Relaxed structures from a DFT study of interstitial Cu at the coherent twin boundary on (111) in BAs (F-43m); a rotation twin

They can include metastable forms, forms that only their symmetry keeps from distorting, and reference structures, such as a clean host or a free molecule. Many lattices were held, and may come from another functional. Learned potentials proposed many of the starting structures, and made any amorphous part.

A periodic cell with the fault and a point defect at one site (144 As, 144 B and 1 Cu atoms, charge +1), relaxed in r2SCAN:
289
Lattice="10.1538 -5.8623 0 0 11.7246 0 0 0 33.2042" pbc="T T T"
As 5.076 -2.931 2.041
As 8.462 -2.932 2.043
As 3.387 -0.001 2.041
As 6.769 0 2.041
As 1.696 2.931 2.043
As 5.082 2.931 2.041
As 8.463 2.927 2.041
As 0.002 5.862 2.042
As 3.389 5.863 2.041
As 6.771 5.861 2.042
As 1.695 8.789 2.041
As 0.002 11.722 2.043
B 6.768 -3.908 2.728
B 5.078 -0.978 2.734
B 8.461 -0.976 2.728
B 0.002 1.953 2.734
B 3.391 1.954 2.728
B 6.771 1.953 2.735
B 1.698 4.887 2.728
B 5.08 4.884 2.734
B 8.463 4.88 2.728
B 0.002 7.814 2.734
B 3.387 7.815 2.735
B 1.695 10.742 2.728
As 5.077 -0.977 4.806
As 8.456 -0.971 4.797
As 0.002 1.953 4.808
As 3.397 1.956 4.796
As 6.772 1.953 4.808
As 1.703 4.891 4.797
As 5.081 4.885 4.806
As 8.462 4.874 4.796
As 0.002 7.813 4.806
As 3.387 7.815 4.808
As 6.761 7.818 4.796
As 1.697 10.736 4.796
B 3.389 -1.957 5.503
B 6.77 -1.954 5.496
B 1.705 0.97 5.464
B 5.082 0.975 5.503
B 8.464 0.979 5.503
B 0.002 3.919 5.464
B 3.389 3.908 5.496
B 6.77 3.906 5.503
B 1.695 6.841 5.503
B 5.077 6.837 5.503
B 8.454 6.833 5.464
B 0.003 9.767 5.496
As 1.786 0.924 7.516
As 0.002 4.012 7.517
As 8.373 6.786 7.516
As 6.743 -1.939 7.568
As 5.092 0.977 7.577
As 8.457 0.986 7.578
As 3.416 3.924 7.568
As 6.767 3.897 7.577
As 1.701 6.848 7.578
As 5.068 6.839 7.578
As 0.002 9.736 7.568
As 3.392 9.759 7.577
B 8.405 -2.898 8.259
B 3.43 -0.025 8.29
B 6.775 0.005 8.279
B 5.084 2.925 8.279
B 8.457 2.93 8.279
B 1.755 2.965 8.26
B 6.73 5.837 8.29
B 0.003 5.91 8.29
B 3.384 5.867 8.279
B 1.702 8.792 8.279
B 5.076 8.787 8.279
B 0.003 11.654 8.259
Cu 0.004 1.95 8.717
As 8.436 -2.915 10.415
As 3.394 -0.005 10.381
As 6.769 0.005 10.374
As 1.726 2.947 10.416
As 5.088 2.93 10.375
As 8.461 2.924 10.375
As 0.003 5.868 10.381
As 3.391 5.867 10.375
As 6.767 5.858 10.381
As 1.699 8.786 10.375
As 5.073 8.792 10.375
As 0.004 11.689 10.416
B 6.741 -1.937 11.088
B 1.708 0.969 11.09
B 5.08 0.979 11.076
B 8.461 0.974 11.076
B 0.003 3.921 11.089
B 3.42 3.925 11.088
B 6.776 3.905 11.076
B 1.699 6.836 11.076
B 5.08 6.842 11.076
B 8.453 6.831 11.089
B 0.003 9.733 11.088
B 3.385 9.767 11.076
As 3.387 -1.956 13.146
As 5.081 0.977 13.146
As 8.464 0.976 13.146
As 6.773 3.906 13.146
As 1.697 6.839 13.146
As 5.079 6.839 13.146
As 6.767 -1.952 13.154
As 1.7 0.974 13.156
As 0.003 3.912 13.156
As 3.394 3.911 13.154
As 8.461 6.836 13.156
As 0.003 9.763 13.154
B 6.769 -3.908 13.837
B 5.075 -0.976 13.838
B 8.462 -0.976 13.837
B 0.003 1.953 13.834
B 3.392 1.954 13.837
B 6.772 1.953 13.835
B 1.699 4.887 13.837
B 5.085 4.887 13.838
B 8.464 4.88 13.837
B 0.003 7.81 13.838
B 3.388 7.815 13.835
B 1.696 10.742 13.837
As 6.771 -3.909 15.909
As 1.696 -0.98 15.909
As 5.078 -0.977 15.909
As 8.463 -0.978 15.909
As 0.003 1.953 15.907
As 3.389 1.953 15.909
As 6.772 1.953 15.907
As 1.697 4.885 15.909
As 5.082 4.885 15.909
As 8.465 4.882 15.909
As 0.003 7.813 15.909
As 3.388 7.815 15.907
B 5.079 -2.932 16.595
B 8.464 -2.932 16.595
B 0.003 -0.002 16.594
B 3.387 -0.001 16.596
B 6.771 -0.001 16.595
B 1.696 2.93 16.594
B 5.081 2.93 16.596
B 8.464 2.928 16.595
B 0.003 5.86 16.596
B 3.389 5.862 16.595
B 6.773 5.861 16.596
B 1.695 8.791 16.596
As 5.079 -2.933 18.667
As 8.464 -2.933 18.667
As 0.003 -0.002 18.666
As 3.387 -0.001 18.667
As 6.772 -0.001 18.667
As 1.695 2.93 18.666
As 5.08 2.93 18.667
As 8.464 2.929 18.667
As 0.003 5.86 18.667
As 3.388 5.861 18.667
As 6.773 5.861 18.667
As 1.695 8.791 18.667
B 8.465 -4.887 19.354
B 3.387 -1.956 19.354
B 6.772 -1.956 19.354
B 1.695 0.975 19.354
B 5.079 0.976 19.354
B 8.464 0.975 19.355
B 0.003 3.906 19.354
B 3.387 3.907 19.354
B 6.772 3.907 19.355
B 1.695 6.837 19.355
B 5.08 6.838 19.355
B 0.003 9.769 19.354
As 8.464 -4.887 21.426
As 3.387 -1.956 21.425
As 6.772 -1.956 21.426
As 1.695 0.975 21.425
As 5.08 0.975 21.425
As 8.464 0.975 21.426
As 0.003 3.906 21.426
As 3.387 3.907 21.425
As 6.772 3.907 21.426
As 1.695 6.838 21.426
As 5.08 6.838 21.426
As 0.003 9.769 21.425
B 6.772 -3.91 22.113
B 1.695 -0.979 22.113
B 5.079 -0.979 22.113
B 8.464 -0.979 22.113
B 0.003 1.952 22.113
B 3.387 1.952 22.113
B 6.772 1.952 22.113
B 1.695 4.884 22.113
B 5.079 4.884 22.113
B 8.464 4.884 22.113
B 0.002 7.815 22.113
B 3.387 7.815 22.113
As 6.772 -3.91 24.183
As 1.695 -0.979 24.183
As 5.079 -0.979 24.183
As 8.464 -0.979 24.183
As 0.003 1.953 24.183
As 3.387 1.952 24.183
As 6.772 1.952 24.183
As 1.695 4.884 24.183
As 5.079 4.884 24.183
As 8.464 4.884 24.183
As 0.002 7.815 24.183
As 3.387 7.815 24.183
B 5.079 -2.933 24.873
B 8.464 -2.933 24.873
B 0.002 -0.002 24.873
B 3.387 -0.002 24.873
B 6.772 -0.002 24.873
B 1.695 2.93 24.873
B 5.079 2.93 24.873
B 8.464 2.93 24.873
B 0.002 5.861 24.873
B 3.387 5.861 24.873
B 6.772 5.861 24.873
B 1.695 8.792 24.873
As 5.079 -2.933 26.965
As 8.464 -2.933 26.965
As 0.002 -0.002 26.965
As 3.387 -0.002 26.965
As 6.771 -0.002 26.965
As 1.694 2.93 26.965
As 5.079 2.93 26.965
As 8.464 2.93 26.965
As 0.002 5.861 26.965
As 3.387 5.861 26.965
As 6.771 5.861 26.965
As 1.694 8.792 26.965
B 6.772 -3.91 27.659
B 1.694 -0.978 27.659
B 5.079 -0.979 27.659
B 8.464 -0.979 27.659
B 0.002 1.953 27.659
B 3.387 1.953 27.659
B 6.772 1.953 27.659
B 1.695 4.884 27.659
B 5.079 4.884 27.659
B 8.464 4.884 27.659
B 0.002 7.815 27.659
B 3.387 7.815 27.659
As 6.771 -3.91 29.726
As 1.694 -0.979 29.726
As 5.079 -0.979 29.726
As 8.463 -0.979 29.726
As 0.002 1.953 29.726
As 3.386 1.953 29.726
As 6.771 1.953 29.726
As 1.694 4.884 29.726
As 5.079 4.884 29.726
As 8.463 4.884 29.726
As 0.002 7.815 29.726
As 3.386 7.815 29.726
B 8.464 -4.887 30.415
B 3.386 -1.955 30.415
B 6.771 -1.956 30.415
B 1.694 0.976 30.415
B 5.079 0.976 30.415
B 8.464 0.975 30.415
B 0.002 3.907 30.415
B 3.386 3.907 30.415
B 6.772 3.907 30.415
B 1.694 6.838 30.415
B 5.079 6.838 30.415
B 0.002 9.769 30.415
As 8.463 -4.887 32.486
As 3.386 -1.956 32.485
As 6.771 -1.955 32.486
As 1.694 0.976 32.486
As 5.078 0.976 32.485
As 8.463 0.975 32.485
As 0.002 3.907 32.486
As 3.387 3.907 32.486
As 6.772 3.907 32.485
As 1.694 6.837 32.485
As 5.079 6.838 32.485
As 0.002 9.769 32.486
B 5.078 -2.932 33.175
B 8.464 -2.933 33.176
B 0.002 -0.001 33.176
B 3.387 -0.001 33.175
B 6.77 -0.001 33.175
B 1.694 2.93 33.176
B 5.08 2.93 33.175
B 8.464 2.929 33.175
B 0.002 5.861 33.175
B 3.388 5.862 33.175
B 6.771 5.861 33.175
B 1.694 8.791 33.175

A periodic cell with the fault and a point defect at one site (144 As, 144 B and 1 Cu atoms, charge +1), relaxed in r2SCAN:
289
Lattice="10.1538 -5.8623 0 0 11.7246 0 0 0 33.2042" pbc="T T T"
Cu 1.693 0.972 1.34
As 8.457 -2.929 2.055
As 3.514 -0.076 2.115
As 6.797 -0.005 2.057
As 10.145 0.024 2.057
As 5.082 2.932 2.056
As 8.445 2.909 2.057
As 1.691 3.077 2.113
As 10.025 5.787 2.114
As 3.395 5.887 2.057
As 6.742 5.857 2.057
As 1.693 8.786 2.055
As 5.095 8.771 2.057
B 10.13 -3.896 2.776
B 5.174 -1.033 2.794
B 8.477 -0.978 2.758
B 6.762 1.941 2.758
B 3.408 1.966 2.776
B 10.148 1.966 2.758
B 8.366 4.829 2.794
B 5.063 4.883 2.758
B 1.694 4.994 2.793
B 3.392 7.829 2.758
B 6.778 7.803 2.758
B 1.693 10.719 2.776
As 8.466 -0.976 4.832
As -0.001 1.956 4.841
As 3.387 1.956 4.841
As 6.769 1.951 4.832
As 10.153 1.957 4.832
As 5.075 4.886 4.832
As 3.388 7.819 4.832
As 6.772 7.814 4.832
As 1.694 10.745 4.841
As 5.095 -0.986 4.856
As 1.693 4.905 4.855
As 8.446 4.876 4.856
B 3.39 -1.956 5.525
B 6.783 -1.961 5.532
B 1.694 0.977 5.521
B 5.082 0.976 5.524
B 8.463 0.978 5.521
B 0.001 3.913 5.525
B 3.386 3.913 5.524
B 6.758 3.901 5.532
B 10.152 3.907 5.525
B 5.078 6.84 5.521
B 8.459 6.838 5.525
B 1.694 6.855 5.532
As 8.462 -4.885 7.595
As 3.388 -1.953 7.595
As 6.776 -1.955 7.599
As 1.694 0.979 7.593
As 5.08 0.978 7.595
As 8.463 0.979 7.592
As 0.002 3.911 7.595
As 3.386 3.912 7.595
As 6.765 3.907 7.599
As 1.693 6.847 7.599
As 5.078 6.841 7.592
As 0 9.772 7.595
B 5.08 -2.93 8.283
B 8.466 -2.931 8.286
B 0.001 0.002 8.282
B 3.387 0.002 8.282
B 6.773 0.001 8.283
B 1.694 2.934 8.281
B 5.076 2.932 8.286
B 8.461 2.932 8.283
B 0.002 5.866 8.283
B 3.386 5.866 8.283
B 6.769 5.863 8.283
B 1.694 8.798 8.286
As 5.079 -2.929 10.375
As 8.465 -2.929 10.377
As 0.002 0.003 10.375
As 3.387 0.003 10.374
As 6.772 0.003 10.375
As 1.695 2.934 10.374
As 5.078 2.933 10.377
As 8.463 2.933 10.375
As 0.002 5.866 10.375
As 3.387 5.866 10.375
As 6.771 5.865 10.375
As 1.694 8.798 10.377
B 8.464 -4.883 11.068
B 3.387 -1.951 11.068
B 6.771 -1.951 11.067
B 1.694 0.98 11.067
B 5.079 0.979 11.067
B 8.463 0.98 11.068
B 0.003 3.911 11.068
B 3.386 3.912 11.068
B 6.771 3.911 11.067
B 1.694 6.843 11.067
B 5.079 6.842 11.068
B 0.001 9.774 11.068
As 8.464 -4.883 13.135
As 3.387 -1.951 13.136
As 6.771 -1.952 13.135
As 1.694 0.98 13.135
As 5.078 0.979 13.135
As 8.463 0.98 13.136
As 0.003 3.911 13.135
As 3.386 3.911 13.135
As 6.771 3.91 13.135
As 1.694 6.843 13.135
As 5.079 6.842 13.136
As 0.002 9.774 13.135
B 6.771 -3.906 13.823
B 1.694 -0.974 13.822
B 5.079 -0.975 13.823
B 8.463 -0.975 13.822
B 0.002 1.957 13.822
B 3.386 1.957 13.822
B 6.771 1.956 13.822
B 1.694 4.889 13.823
B 5.078 4.888 13.822
B 8.463 4.887 13.823
B 0.002 7.819 13.822
B 3.387 7.819 13.822
As 6.77 -3.906 15.893
As 1.694 -0.975 15.893
As 5.078 -0.975 15.894
As 8.463 -0.975 15.893
As 0.001 1.956 15.893
As 3.386 1.956 15.893
As 6.77 1.956 15.893
As 1.694 4.888 15.894
As 5.078 4.887 15.893
As 8.462 4.887 15.894
As 0.001 7.819 15.893
As 3.386 7.819 15.893
B 5.078 -2.929 16.581
B 8.463 -2.929 16.581
B 0.001 0.002 16.581
B 3.386 0.002 16.581
B 6.771 0.002 16.581
B 1.693 2.933 16.581
B 5.078 2.933 16.581
B 8.462 2.933 16.581
B 0.001 5.864 16.581
B 3.386 5.865 16.582
B 6.77 5.864 16.581
B 1.693 8.796 16.581
As 5.077 -2.929 18.652
As 8.462 -2.93 18.652
As 0 0.002 18.652
As 3.385 0.001 18.652
As 6.769 0.002 18.652
As 1.693 2.933 18.652
As 5.077 2.933 18.652
As 8.462 2.933 18.652
As 0.001 5.864 18.652
As 3.385 5.864 18.652
As 6.77 5.864 18.652
As 1.693 8.795 18.652
B 8.462 -4.884 19.341
B 3.385 -1.953 19.34
B 6.769 -1.953 19.34
B 1.692 0.978 19.34
B 5.077 0.978 19.341
B 8.462 0.978 19.34
B 0 3.91 19.341
B 3.385 3.909 19.341
B 6.769 3.91 19.34
B 1.692 6.841 19.341
B 5.077 6.841 19.34
B 0 9.772 19.341
As 8.461 -4.885 21.411
As 3.384 -1.954 21.411
As 6.768 -1.954 21.411
As 10.153 -1.953 21.411
As 1.691 0.977 21.411
As 5.076 0.977 21.411
As 8.461 0.978 21.41
As 3.384 3.909 21.411
As 6.769 3.909 21.411
As 1.692 6.84 21.411
As 5.076 6.84 21.41
As -0.001 9.771 21.411
B 6.768 -3.908 22.099
B 10.153 -3.908 22.1
B 1.691 -0.977 22.099
B 5.076 -0.977 22.1
B 8.46 -0.976 22.099
B 3.384 1.954 22.099
B 6.769 1.954 22.099
B 10.152 1.954 22.099
B 1.691 4.886 22.099
B 5.076 4.886 22.099
B 8.46 4.885 22.1
B 3.384 7.816 22.099
As 10.151 -3.908 24.169
As 5.076 -0.978 24.169
As 8.459 -0.976 24.168
As 3.383 1.954 24.168
As 6.769 1.954 24.168
As 10.152 1.953 24.168
As 1.691 4.886 24.169
As 5.076 4.886 24.168
As 8.46 4.885 24.169
As 3.384 7.814 24.168
As 6.766 7.816 24.168
As 1.691 10.746 24.168
B 8.457 -2.93 24.856
B 3.384 -0.001 24.858
B 6.767 0 24.86
B 10.152 -0.001 24.861
B 1.69 2.932 24.858
B 5.078 2.932 24.856
B 8.46 2.931 24.86
B 3.383 5.861 24.861
B 6.768 5.862 24.86
B 10.151 5.861 24.857
B 1.691 8.79 24.856
B 5.075 8.793 24.861
As 8.454 -2.929 26.946
As 3.385 -0.003 26.949
As 1.691 2.932 26.949
As 5.081 2.933 26.946
As 10.15 5.859 26.948
As 1.691 8.785 26.946
As 6.768 0 26.953
As 10.151 -0.002 26.954
As 8.461 2.929 26.954
As 3.384 5.86 26.954
As 6.768 5.862 26.954
As 5.075 8.792 26.954
B 10.145 -3.906 27.631
B 3.39 1.957 27.631
B 6.769 1.953 27.65
B 10.152 1.951 27.65
B 5.077 4.884 27.65
B 8.459 4.883 27.65
B 3.384 7.814 27.65
B 6.767 7.815 27.65
B 1.691 10.738 27.632
B 5.076 -0.979 27.65
B 8.459 -0.977 27.65
B 1.691 4.885 27.65
As 10.134 -3.9 29.692
As 5.078 -0.98 29.719
As 8.459 -0.978 29.719
As 10.153 1.949 29.719
As 3.401 1.962 29.692
As 6.77 1.952 29.719
As 1.691 4.885 29.719
As 5.077 4.884 29.719
As 8.458 4.882 29.719
As 3.384 7.812 29.719
As 6.766 7.815 29.719
As 1.691 10.724 29.692
B 1.691 0.975 30.286
B 6.769 -1.957 30.414
B 10.153 -1.953 30.409
B 5.079 0.974 30.409
B 8.461 0.975 30.414
B 3.384 3.909 30.409
B 6.767 3.905 30.414
B 10.15 3.904 30.409
B 1.692 6.839 30.414
B 5.076 6.837 30.414
B 8.457 6.836 30.409
B 3.387 9.766 30.409
As 1.691 0.975 32.316
As 6.771 -1.957 32.488
As 10.145 -1.948 32.484
As 5.087 0.978 32.484
As 8.462 0.975 32.488
As 3.392 3.914 32.484
As 6.767 3.905 32.488
As 10.151 3.896 32.484
As 1.692 6.839 32.488
As 5.077 6.838 32.488
As 8.45 6.841 32.483
As 3.387 9.758 32.484
B 5.083 -2.934 33.185
B 8.462 -2.933 33.185
B 3.41 -0.017 33.162
B 6.774 -0.005 33.185
B 5.075 2.929 33.185
B 8.456 2.928 33.184
B 1.692 2.958 33.161
B 10.127 5.846 33.161
B 0.001 5.867 33.185
B 3.384 5.867 33.185
B 6.764 5.857 33.185
B 1.693 8.793 33.185

A periodic cell with the fault and a point defect at one site (144 As, 144 B and 1 Cu atoms, charge +1), relaxed in r2SCAN:
289
Lattice="10.1538 -5.8623 0 0 11.7246 0 0 0 33.2042" pbc="T T T"
As 8.437 -2.917 2.038
As 3.448 -0.037 1.997
As 6.778 0.001 2.048
As 10.149 0.006 2.048
As 5.102 2.945 2.038
As 8.459 2.923 2.048
As 1.693 3.004 1.997
As 10.091 5.825 1.996
As 3.39 5.869 2.048
As 6.761 5.863 2.048
As 1.693 8.764 2.038
As 5.081 8.786 2.048
B 10.104 -3.879 2.724
B 8.465 -0.972 2.748
B 6.773 1.95 2.748
B 3.434 1.982 2.725
B 10.149 1.953 2.748
B 5.075 4.891 2.748
B 3.391 7.816 2.748
B 6.766 7.812 2.748
B 1.694 10.69 2.724
B 5.108 -0.994 2.752
B 1.693 4.92 2.752
B 8.433 4.868 2.752
Cu 1.688 0.975 3.441
As 5.083 -0.98 4.824
As 8.456 -0.969 4.822
As 10.151 1.944 4.822
As 6.78 1.956 4.823
As 1.693 4.891 4.824
As 5.084 4.893 4.822
As 8.457 4.882 4.824
As 3.389 7.806 4.822
As 6.759 7.818 4.822
As 10.09 -3.871 4.874
As 3.449 1.991 4.874
As 1.693 10.673 4.874
B 6.773 -1.955 5.519
B 10.15 -1.921 5.531
B 5.108 0.965 5.531
B 8.463 0.977 5.519
B 3.39 3.941 5.531
B 6.768 3.907 5.519
B 10.129 3.888 5.531
B 1.693 6.842 5.519
B 5.078 6.839 5.519
B 8.432 6.827 5.531
B 3.412 9.75 5.531
B 1.693 0.977 5.577
As 6.77 -1.955 7.591
As 1.693 0.977 7.622
As 5.085 0.974 7.6
As 8.462 0.977 7.591
As -0.001 3.916 7.6
As 3.387 3.916 7.6
As 6.769 3.908 7.591
As 10.148 3.903 7.6
As 1.693 6.84 7.591
As 5.077 6.839 7.591
As 8.454 6.837 7.6
As 3.391 9.765 7.6
B 5.082 -2.934 8.287
B 8.461 -2.931 8.283
B 3.392 -0.004 8.287
B 6.775 -0.003 8.287
B 1.693 2.938 8.287
B 5.079 2.932 8.283
B 8.458 2.928 8.287
B 0.001 5.868 8.287
B 3.386 5.868 8.287
B 6.765 5.86 8.287
B 10.148 5.858 8.287
B 1.693 8.792 8.283
As 5.08 -2.932 10.379
As 8.462 -2.931 10.377
As 3.388 -0.001 10.38
As 6.772 -0.001 10.379
As 1.693 2.934 10.38
As 5.078 2.931 10.377
As 8.46 2.93 10.379
As 0.001 5.865 10.379
As 3.385 5.865 10.379
As 6.768 5.861 10.379
As 10.152 5.861 10.38
As 1.693 8.793 10.377
B 8.46 -4.885 11.07
B 3.386 -1.956 11.07
B 6.771 -1.955 11.071
B 1.693 0.977 11.068
B 5.079 0.977 11.07
B 8.462 0.977 11.072
B 0 3.91 11.07
B 3.386 3.91 11.07
B 6.769 3.908 11.071
B 1.693 6.84 11.071
B 5.077 6.839 11.072
B 0 9.769 11.07
As 8.462 -4.885 13.138
As 3.385 -1.954 13.138
As 6.77 -1.954 13.139
As 1.693 0.977 13.138
As 5.078 0.978 13.138
As 8.462 0.977 13.14
As 0 3.909 13.138
As 3.386 3.909 13.138
As 6.769 3.908 13.139
As 1.693 6.84 13.139
As 5.078 6.84 13.14
As 0 9.77 13.138
B 6.77 -3.908 13.826
B 1.693 -0.977 13.825
B 5.077 -0.977 13.825
B 8.462 -0.977 13.826
B 0 1.955 13.825
B 3.385 1.954 13.825
B 6.77 1.954 13.826
B 1.693 4.886 13.825
B 5.077 4.886 13.826
B 8.462 4.886 13.825
B 0 7.817 13.826
B 3.385 7.817 13.826
As 6.769 -3.908 15.897
As 1.693 -0.976 15.896
As 5.077 -0.976 15.897
As 8.462 -0.976 15.897
As 0 1.955 15.896
As 3.385 1.955 15.896
As 6.769 1.955 15.897
As 1.693 4.886 15.897
As 5.077 4.886 15.897
As 8.462 4.886 15.897
As 0 7.817 15.897
As 3.385 7.817 15.897
B 5.077 -2.93 16.585
B 8.462 -2.931 16.585
B 0 0.001 16.584
B 3.384 0.001 16.584
B 6.769 0.001 16.585
B 1.692 2.932 16.584
B 5.077 2.932 16.585
B 8.462 2.932 16.585
B 0 5.863 16.585
B 3.385 5.863 16.585
B 6.769 5.863 16.585
B 1.692 8.794 16.585
As 5.076 -2.93 18.656
As 8.461 -2.93 18.656
As 0 0.001 18.656
As 3.384 0.001 18.656
As 6.769 0.001 18.656
As 1.692 2.932 18.656
As 5.076 2.932 18.656
As 8.461 2.932 18.656
As -0.001 5.863 18.656
As 3.384 5.863 18.656
As 6.769 5.863 18.656
As 1.692 8.794 18.656
B 8.461 -4.885 19.344
B 3.384 -1.953 19.344
B 6.768 -1.953 19.344
B 1.692 0.978 19.344
B 5.076 0.978 19.344
B 8.461 0.978 19.344
B -0.001 3.909 19.344
B 3.384 3.909 19.344
B 6.769 3.909 19.344
B 1.692 6.84 19.344
B 5.076 6.84 19.344
B -0.001 9.771 19.344
As 8.461 -4.885 21.415
As 3.384 -1.954 21.415
As 6.768 -1.954 21.415
As 1.691 0.978 21.415
As 5.076 0.978 21.415
As 8.461 0.978 21.415
As -0.001 3.909 21.415
As 3.384 3.909 21.415
As 6.768 3.909 21.415
As 1.691 6.84 21.415
As 5.076 6.84 21.415
As -0.001 9.771 21.415
B 6.768 -3.908 22.104
B 10.153 -3.908 22.104
B 1.691 -0.976 22.104
B 5.076 -0.976 22.104
B 8.46 -0.977 22.104
B 3.384 1.955 22.104
B 6.768 1.955 22.104
B 1.691 4.886 22.104
B 5.076 4.886 22.104
B 8.461 4.886 22.104
B -0.001 7.817 22.104
B 3.383 7.817 22.104
As 6.769 -3.908 24.173
As 1.692 -0.976 24.173
As 5.076 -0.976 24.173
As 8.461 -0.977 24.173
As 0 1.955 24.173
As 3.384 1.955 24.173
As 6.769 1.955 24.173
As 1.692 4.886 24.173
As 5.076 4.886 24.173
As 8.461 4.886 24.173
As 0 7.817 24.173
As 3.384 7.817 24.173
B 5.076 -2.931 24.863
B 8.461 -2.931 24.864
B -0.001 0 24.863
B 3.384 0.001 24.863
B 6.768 0 24.863
B 1.692 2.932 24.864
B 5.076 2.932 24.863
B 8.461 2.932 24.863
B -0.001 5.862 24.863
B 3.384 5.863 24.863
B 6.769 5.863 24.863
B 1.692 8.794 24.864
As 5.076 -2.931 26.955
As 8.461 -2.93 26.956
As 0 0 26.956
As 3.384 0 26.956
As 6.769 0.001 26.955
As 1.692 2.932 26.956
As 5.077 2.932 26.956
As 8.462 2.931 26.955
As 0 5.862 26.955
As 3.385 5.862 26.955
As 6.769 5.863 26.955
As 1.692 8.793 26.956
B 6.768 -3.907 27.65
B 6.77 1.955 27.65
B 1.692 -0.977 27.65
B 5.077 -0.977 27.65
B 8.461 -0.976 27.65
B 0 1.955 27.65
B 3.385 1.955 27.65
B 1.692 4.886 27.65
B 5.078 4.886 27.65
B 8.461 4.886 27.65
B 0 7.816 27.65
B 3.385 7.816 27.65
As 6.767 -3.907 29.717
As 10.153 -3.907 29.718
As 1.693 -0.978 29.718
As 5.077 -0.977 29.717
As 8.46 -0.975 29.717
As 3.386 1.955 29.718
As 6.772 1.956 29.717
As 1.693 4.886 29.717
As 5.079 4.887 29.717
As 8.462 4.886 29.717
As 0 7.814 29.717
As 3.385 7.814 29.717
B 8.459 -4.884 30.404
B 6.769 -1.953 30.408
B 10.152 -1.952 30.405
B 1.693 0.977 30.405
B 5.081 0.979 30.404
B 8.462 0.978 30.41
B 3.388 3.911 30.405
B 6.771 3.909 30.409
B 1.693 6.839 30.408
B 5.078 6.84 30.41
B 0 9.768 30.404
B 3.386 9.768 30.405
As 8.454 -4.882 32.473
As 6.767 -1.952 32.48
As 10.148 -1.948 32.474
As 1.693 0.977 32.476
As 5.086 0.98 32.473
As 8.462 0.977 32.483
As 3.392 3.914 32.474
As 6.772 3.91 32.48
As 1.693 6.837 32.48
As 5.078 6.84 32.483
As -0.001 9.762 32.473
As 3.387 9.762 32.474
B 3.391 -0.003 33.142
B 1.693 2.938 33.142
B 10.149 5.86 33.142
B 5.079 -2.932 33.177
B 8.459 -2.929 33.17
B 6.772 -0.001 33.177
B 5.081 2.933 33.17
B 8.461 2.931 33.177
B 0.001 5.864 33.177
B 3.385 5.865 33.177
B 6.769 5.862 33.177
B 1.693 8.79 33.17
